An isolated [2-1-10] wire in vacuum, 0.87 nm in diameter, of titanium (Ti) in P6<sub>3</sub>/mmc (10 atoms per unit cell) was studied in PBEsol on rescaled r²SCAN geometries (remark: functionals differ widely on its moments), where its density of states at the Fermi level equals 1.41 states/(eV atom).
Within GGA-PBEsol, Ti<sub>36</sub>Si<sub>24</sub>O<sub>40</sub> with an amorphous structure (amorphized by a melt-quench cycle) (remark: its elements have begun to separate, so it may depend on the cell's size; a learned potential made the glass) is found to have a density of states at the Fermi level of 0.46 states/(eV atom).
Within PBEsol + non-self-consistent spin-orbit coupling on rescaled r²SCAN geometries, an unsupported 1.12-nm-thick nanosheet with (110) faces, made of tungsten (W) in Im-3m (5 atomic layers thick, top surface covered by an ordered hydrogen overlayer at 7 atoms nm⁻²) is found to have a density of states at the Fermi level (per atom of the conductor) of 0.664 states/(eV atom).
Within r²SCAN on PBEsol geometries, Ge randomly substituted for Ta in tantalum metal (Ta) in Im-3m (c = 12.0/100 per lattice site) is found to have a density of states at the Fermi level of 0.89 states/(eV atom).
S randomly substituted for N in titanium mononitride (TiN) in Fm-3m (2.9 defects per 100 lattice sites, i.e. 6% of the N sublattice) was studied in GGA-PBEsol, where its density of states at the Fermi level equals 0.41 states/(eV atom).
Within r²SCAN, an unsupported 2.28-nm-thick nanosheet with (112) faces, made of titanium trialuminide (Al<sub>3</sub>Ti) in I4/mmm (D0_22 structure, 10 atomic layers thick) (remark: magnetic here, unlike the bulk, perhaps spuriously; functionals differ widely on its moments) is found to have a density of states at the Fermi level of 0.418 states/(eV atom).
Zn randomly substituted for Al in aluminum (Al) in Fm-3m (c = 12.0/100 per lattice site) was studied in GGA-PBEsol, where its density of states at the Fermi level equals 0.37 states/(eV atom).
Within r²SCAN, an isolated [010] wire in vacuum, 0.77 nm in diameter, of AlCu<sub>3</sub> in Pmmn (repeat unit Al<sub>5</sub>Cu<sub>15</sub> (20 atoms), axes chosen so that a is shorter than b) is found to have a density of states at the Fermi level of 0.463 states/(eV atom).
Randomly placed Sn atoms on Al sites in CuAl2 in I4/mcm (24.8 per 100 lattice sites, or 37% of the Al sites) was studied in GGA-PBEsol, where its density of states at the Fermi level equals 0.28 states/(eV atom).
Within GGA-PBEsol, Ti<sub>54</sub>Al<sub>36</sub>C<sub>10</sub> with an amorphous structure (amorphized by a melt-quench cycle) (remark: some light atoms bonded to each other; a learned potential made the glass) is found to have a density of states at the Fermi level of 0.84 states/(eV atom).
Ir<sub>65</sub>Ti<sub>35</sub> with an amorphous structure (amorphized by a melt-quench cycle) was studied in GGA-PBEsol (remark: a learned potential made the glass), where its density of states at the Fermi level equals 0.71 states/(eV atom).
Randomly placed Nb atoms on Mo sites in Mo in Im-3m (12.0 per 100 lattice sites) was studied in r²SCAN on PBEsol geometries, where its density of states at the Fermi level equals 0.49 states/(eV atom).
An isolated [001] wire in vacuum, 0.45 nm in diameter, of diplatinum silicide (Pt<sub>2</sub>Si) in I4/mmm (6 atoms/cell, cell formula Pt<sub>4</sub>Si<sub>2</sub>) was studied in r²SCAN (remark: partly reconstructed from the ideal cut), where its density of states at the Fermi level (broadened, with the Fermi level inside its gap) equals 0.461 states/(eV atom).
Within LDA on PBEsol geometries, amorphous Ru45Si30N25 (melt-quenched) (remark: its elements have begun to separate, so it may depend on the cell's size; not fully relaxed; a learned potential made the glass) is found to have a density of states at the Fermi level of 0.50 states/(eV atom).
Ti<sub>54</sub>Al<sub>36</sub>N<sub>10</sub> with an amorphous structure (amorphized by a melt-quench cycle) was studied in GGA-PBEsol (remark: a learned potential made the glass), where its density of states at the Fermi level equals 0.83 states/(eV atom).
A free-standing 0.66 nm thick (0001) film of TaSi2 in P6222 (3 atomic layers) was studied in RPBE on rescaled r²SCAN geometries, where its density of states at the Fermi level equals 1.11 states/(eV atom).